Simulation summary

With PET-OMat-S (machine-learned potential), we obtain for Sc₃FeRh₂ [P4/mmm] a B0 of 124 GPa.
With PET-OMat-S (machine-learned potential), we obtain for Ir₂NiGa [P4/mmm] a B0 of 234 GPa.
With DFT-PBEsol, we obtain for Pd₉Cd₂In [P3̄m1] a B0 of 170 GPa.
Calculations on Bi₃AsSe₃Te₃ [R3m] with PET-MAD-S 1.6+D3(BJ) (machine-learned potential) yield a B0 of 35 GPa.
Calculations on MgAl₂Te₄ [I4̄] with N12 yield a B0 of 28 GPa.
Calculations on ordered InP₀.₅Sb₀.₅ [Pmn2₁] with PET-OMAD-S (machine-learned potential) yield a B0 of 50 GPa.
Calculations on ZnAl₂SnP₄ [I4̄2m] with DFT-PBEsol yield a B0 of 80 GPa.
Calculations on CaCdPH [R3̄m] with rev-vdW-DF2 yield a B0 of 51 GPa.
Calculations on Ca4SSe3 [P4/mmm] with DFT (r2SCAN) yield a B0 of 54 GPa.
Calculations on Pb₇Ge₉ [P3m1] with PET-OMAD-S (machine-learned potential) yield a B0 of 41 GPa.
Calculations on Sc₃Sb₂S [Immm] with PET-OMAD-S (machine-learned potential) yield a B0 of 79 GPa.
Calculations on Sc₄In₃N₇ [R3m] with PET-OMat-S+D3(BJ) (machine-learned potential) yield a B0 of 189 GPa.